HSE06 (relaxed in HSE06) run on N2 as a molecular interstitial in an amorphous InGaZnO4 model obtained by cooling at 270 K ps⁻¹, mean over sites beside voids (remark: a learned potential made the glass; not checked against measurements; a lower hop is often missed; one hop doesn't show how mobile it is) finished: minimum activation energy for a single N2 diffusion jump in the 0 charge state = 1.93 eV
DFT-r2SCAN run on H_O (one H on an O site) in amorphous In-Hf-Zn oxide with In:Hf:Zn = 3:1:2, mean across sites (remark: a learned potential made the glass; not checked against measurements) finished: lowest elementary-step barrier for H leaving a metal to become a hydroxyl, charge +1 = 1.33 eV, lowest Em for one H jump from metal to metal, charge +1 = 1.17 eV
DFT-HSE06 run on an O vacancy in amorphous In-Zn oxide (In:Zn = 1:1), mean over 6 sites with 2 In + 2 Zn around the O site (remark: a learned potential made the glass; not checked against measurements) finished: lowest one-hop vacancy diffusion barrier, q = +2 = 0.77 eV
DFT-r2SCAN run on O vacancy holding one H in amorphous In-W oxide (In:W = 14:1), mean across sites (remark: a learned potential made the glass; not checked against measurements; only 4 of 12 sites gave a value; in r2SCAN it would probably ionise first at some sites) finished: lowest single-hop barrier (charge +1, the O about the H rearrange) = 0.41 eV
DFT-HSE06 run on N2 interstitial in amorphous Ga-Zn oxide with a cation ratio of Ga:Zn = 5:1, mean over sites beside voids (remark: a learned potential made the glass; not checked against measurements; a lower hop is often missed; one hop doesn't show how mobile it is) finished: minimum activation energy for a single N2 diffusion jump in the 0 charge state = 1.82 eV